Simulation summary

[r2SCAN meta-GGA] tetragonal SrTiO₃ (space group I4/mcm), Pt at the Ti position (PtTi), spin magnetic moments of 1 and 0 μB in charge states +1 and 0, respectively (remark: depends on the cell's size; the host itself traps this carrier about as well; may include a distortion of the host itself; this method missed its lab check): charge-state transition level (+1/0) referenced to the VBM = 0.20 eV, charge-state transition level (+1/0) under the CBM = 2.10 eV
[rev-vdW-DF2] surface reaction PtCl₂(CO)₂* → PtCl(CO)₂* + Cl* over PtSi(011), Si-terminated, axes b < a < c, with a preadsorbed Si density of 15.8 per nm², surface cell area 1.58 nm² (remark: this method missed its lab check on clean surfaces' barriers; the barrier may be too high, as the path starts above the reactants' lowest state; the saddle has no imaginary mode on a rigid slab; the search may have missed a lower arrangement of the layer; the saddle is mainly another motion than the bond's breaking): energy of the activated complex relative to the reactant in the gas phase = -1.10 eV
[HSE06 hybrid DFT] beta-Si₃N₄, pair made of Ge at the Si position and C at the N position (GeSi–CN), lowest-energy configuration for each charge state (remark: the supercell may bias an open shell's anisotropy; not checked against measurements): P_min (q = 0), lowest principal value of the elastic dipole tensor P_ij (P > 0 for expansion) = 7.6 eV, intermediate eigenvalue of the elastic dipole tensor in charge state 0 (positive for lattice expansion) = 14.3 eV, elastic dipole tensor, max. principal value (q = 0, > 0 for expansion) = 15.7 eV
[r²SCAN+rVV10] alpha-cristobalite SiO₂ (101) surface carrying 4.9 × 10¹⁴ single silanols/cm², band of the Si-O stretch of OH bonded to Si (mixed with the bend of OH bonded to Si; motion of the slab's own bonds; the lower in wavenumber of 2 such; 2 modes per cell) at the reacting site before the step O-SiMe3* + SiH2Cl2 → O-SiH2Cl* + SiMe3Cl (earlier: SiMe3(NMe2) binds at O-H and loses NMe2 as HNMe2), cell area 1.6 nm²: bond length averaged over the stretching bonds = 1.631 Å, k_∥ (Cartesian, interatomic, along the bond) = 26.1 eV/Å², assigned motion's contribution to the vibrational band = 55 %
[HSE06-D3(BJ) on r²SCAN+rVV10 geometries] antiparallel bilayer of GaSe-type AlSe on GaSe sliding from AbbA BaaB to AbbA CbbC stacking, stacking order: bottom → top, anions: uppercase, in-plane lattices: strained to match (remark: not checked against measurements): change in electrostatic potential difference across the slab (vacuum above minus vacuum below) = 15.4 mV, magnitude of ΔP_2D/2 on switching (out-of-plane dipole per unit area) = 0.068 pC/m
[PBEsol ΔSCF on r²SCAN+rVV10 geometries] pristine Cu₂O(111), surface Cu atom (bonded to O; 0.9 Å below the adsorbate-free surface's top heavy atom; one of 4 alike) beside reacted GaMe3 (split into C2H6Ga (on O) and CH3O (with O from the slab, with no bond to the surface)), adsorption density 0.81 nm⁻² (remark: its lab check passed, but had no case like this; another termination may be more stable; the surface is metastable, as it has a lower form; includes a rearrangement of the slab; its calibration, in a metal, may not carry over; other products may be lower; less sure for a transition metal in a compound): E_B(Cu 2p3/2) (adsorbate-free surface E_vac = 0, calibrated to one experimental line) = 937.42 eV
[optB86b-vdW on r²SCAN geometries] Ni₂Al₃ (space group P-3m1), Sb diffusing by the vacancy mechanism, Al-site substitutional–vacancy pair, vacancy also on the Al site (remark: the same calculation in r2SCAN missed its lab check; an upper bound): extrinsic diffusion activation energy (fixed vacancy concentration) = 0.48 eV
[LAK ΔSCF on r²SCAN geometries] a-InGaZnO (In:Ga:Zn = 3:2:1), Ga atom (with a share of the trapped electrons; neighbours O at 1.89, 1.90 and 1.90 Å; nearest metal Zn at 2.65 Å; 2.68 Å from the defect) at interstitial H (charge -1; as a hydroxyl; nearest metals In at 2.6 Å, In at 2.6 Å, Ga at 2.7 Å, In at 2.7 Å and Ga at 3.0 Å) (remark: not checked against measurements; a learned potential made the glass; it may ionize in a larger cell; metals trap two of the electrons, and in HSE06 such forms are almost never as stable as charge +1; without the cell's charged background, about 0.2 eV higher per unit of positive charge): Ga 2p core-level shift (CLS) from the mean Ga binding energy in the pristine film = -1.41 eV
[r2SCAN meta-GGA] V_O + N near the interface of a-Al₂O₃ on a-InGaZnO₄, d_int = 2.5 Å (in a-InGaZnO₄, from interface #2) (remark: one site in one model; the glass itself may hold the carrier; the defect moves or rebonds away from this site; includes a wider rearrangement of the stack; an unsure charge correction; the same calculation in HSE06 missed its lab check): (+4/-1) charge transition level above the VBM of amorphous InGaZnO₄ = 1.15 eV
[r²SCAN+rVV10] (110)-oriented silicon in which every top surface atom carries one H atom, etch step (*Si)(*SiH)2Si• + BCl3(g) → (*Si)(*SiH)2SiCl + BCl2(g) (the dangling bond taking Cl from BCl3), 1.25 nm² surface cell: Si-Cl distance at the transition state (a bond that the reaction forms) = 2.18 Å, scissile Cl–B bond length in the transition structure = 2.20 Å
[r2SCAN meta-GGA] Ti (space group P6₃/mmc), freestanding [0001]-oriented nanowire, 0.79 nm in diameter,, 13 atoms per unit cell (remark: this method missed its lab check on elements' work functions; partly reconstructed from the ideal cut; magnetic here, unlike the bulk, perhaps spuriously): WF = 3.36 eV
[HSE06 ΔSCF on r²SCAN geometries] zinc-blende InP (space group F-43m), pair made of Mg at the In position and Be at the In position (MgIn–BeIn), charge 0, atom: Mg with 3 P at 2.45 to 2.48 Å, part of the defect (remark: such values missed their lab check, which had only other elements; one k-point can split like atoms by about 0.3 eV; the frozen core may make Mg's shifts 10 to 20% too large): Mg 2p BE shift referenced to the magnesium-on-indium defect with charge -1 = 1.02 eV
[harmonic transition-state theory on r²SCAN+rVV10//rev-vdW-DF2] the reaction Al(CH3)2Cl* → Al(CH3)Cl* + CH3* on Al-terminated θ-CuAl2(001) precovered with 6.8 I per nm², 1.46 nm² cell (remark: the same calculation in rev-vdW-DF2 missed its lab check on clean surfaces' barriers; the saddle has no imaginary mode on a rigid slab; the surface itself rearranges; the layer rearranges into a higher form than its reference, and a lower one may exist; may be too fast, as any rise to the separated fragments isn't counted): log10 k_f(200 °C) in s⁻¹ = -3.6, log10 k_f(300 °C) in s⁻¹ = -1.1, log10 k_f(400 °C) in s⁻¹ = 0.6, log10(s_r) at 300 °C, with s_r the reactive sticking coefficient without blocking by the layer = -12.7
[one-shot HSE06 on r²SCAN+rVV10 orbitals and geometries] a free-standing (011) film of 4 cation layers cut from polar orthorhombic (Pca21) Hf0.5Zr0.5O2, polar axis c, Hf and Zr in alternate planes, with 3 H2O taken up on each face and 1 × (H⁺ taken off on the positive face and H⁺ added on the negative face) per 37 Å² cell (remark: not checked against measurements; the bare film is only metastable): H₂O adsorption energy per cell relative to the bare film (negative = favorable) = -8.090 eV
[HSE06-D3(BJ)//r²SCAN+rVV10] GaF₃(01-12) with one added GaF₃ unit, reaction Ga* + 3 F* + Si(CH3)3(OCH3)(g) → GaF2(OCH3)(g) + SiF(CH3)3(g) at the added Ga atom (originally bonded to 6 F), 2.01 nm² surface cell (remark: r2SCAN+rVV10 missed its lab check on which materials etch): overall reaction energy per removed atom = 2.18 eV
[HSE06 hybrid DFT] zinc-blende BP (space group F-43m), interstitial Au (remark: a lower state may be missing; a charge may not be stable; this method missed its lab check on levels): emission FWHM at 300 K for hole capture in charge state 0 = 0.35 eV
[r2SCAN meta-GGA] amorphous In-Ga-Zn oxide (In:Ga:Zn = 2:1:3), O atom (bonded to 2 In and 2 Zn; 2.44 Å from the defect) at an O vacancy with one H 2.6 Å away (charge -1; as H on metal; the missing O was bonded to 3 In and 1 Zn; the metals nearest to the vacant site are In at 1.8 Å, Zn at 2.3 Å, In at 2.3 Å, In at 2.6 Å and Zn at 2.8 Å) (remark: not checked against measurements; a learned potential made the glass; it may ionize in a larger cell; metals trap two of the electrons, and in HSE06 such forms are almost never as stable as charge +1; without the cell's charged background, about 0.2 eV higher per unit of positive charge; with the core hole its sign may differ): O 1s XPS binding energy shift (initial-state approximation) referenced to the mean of all O sites in the defect-free film = -0.04 eV, defect-induced initial-state shift in the O 1s binding energy of the same atom = -0.05 eV
[r²SCAN+rVV10] a-HfO₂ (6.7 OH/nm²), surface O atom (bonded to H and Hf, and to Ti of the adsorbate; level with the adsorbate-free surface's top heavy atom; one of 2 alike) beside intact adsorbed TiI4, adsorption density 0.84 nm⁻² (remark: one small patch, and a learned potential made the glass): O–H bond length = 0.97 Å, O–Hf bond length = 2.17 Å, O–Ti(ads) bond length = 2.03 Å
[rev-vdW-DF2] AlClF₂(ads) → AlF₂(ads) + Cl(ads) on Al-terminated NiAl(100): Al-Cl bond length in the transition state (breaking bond) = 3.37 Å, magnitude of the imaginary vibrational wavenumber at the saddle point, slab kept rigid = 72 cm^-1, q_Bader(ads) at the TS = -1.60 e, zero-point energy contribution to the forward activation barrier = -0.02 eV
[PBEsol on HSE06 geometries] monoclinic ZrO2 (space group P21/c), Fe on Zr's site, charge -2, spin 2, about C1 symmetry, nucleus: Zr with 7 O at 1.96 to 2.34 Å, 3.87 Å from the atom with the most spin (remark: hardly checked against measurements for such a metal; the isotropic part is numerically unsure by about 3 MHz; the isotropic part lacks core polarization): a_iso(⁹¹Zr) = -2.71 MHz
[r2SCAN meta-GGA] gallium zinc oxide (amorphous, 1 Ga per 2 Zn), Zn atom (bonded to 4 O at 1.95 to 2.12 Å), pristine, quenched model 5 (remark: such values missed their lab check; a learned potential made the glass): ⁶⁷Zn NQCC (C_Q) = 24.4 MHz, EFG tensor asymmetry = 0.74
[HSE06 ΔSCF] (001)Si/SiO₂ structure (model no. 3), Si atom (bonded to 3 O at 1.61 to 1.65 Å and 1 Si at 2.53 Å; 1.3 Å from the defect's centre; 5.6 Å into the amorphous SiO2 from the other interface) at an O vacancy (charge 0; 5.6 Å into the amorphous SiO2 from the interface) in a stack (remark: atoms' shifts narrowly missed their lab check; one small model of the interface; the frozen core made Si's shifts 12% too large in test molecules): Si 2p core-level shift (CLS) referenced to the same atom in the defect-free cell = -0.62 eV
[rev-vdW-DF2] hydroxylated α-Al₂O₃(0001) (15.3 bridging OH/nm²), band of the symmetric C-H stretch of CH3 bonded to C (mixed with the antisymmetric C-H stretch of CH2 bonded to two C; one mode per cell) at the reacting site after the step O-H* + Ru(EtCp)2 → O-Ru(EtCp)* + EtCpH, cell area 1.4 nm² (remark: the product may have lower forms): bond length averaged over the stretching bonds = 1.103 Å
[r2SCAN meta-GGA] a-InGaZnO (In:Ga:Zn = 4:2:3), In atom (neighbours O at 2.05, 2.06, 2.07, 2.09 and 2.52 Å; nearest metal Zn at 3.18 Å; 2.58 Å from the defect) at interstitial H (charge +1; as a hydroxyl; nearest metals In at 2.6 Å, In at 2.7 Å, In at 2.8 Å, In at 2.9 Å and Ga at 3.1 Å) (remark: not checked against measurements; a learned potential made the glass; without the cell's charged background, about 0.2 eV higher per unit of positive charge; with the core hole its sign may differ): In 1s XPS binding energy shift (initial-state approximation) referenced to the mean of all In sites in the defect-free film = 0.21 eV, defect-induced initial-state shift in the In 1s binding energy of the same atom = 0.42 eV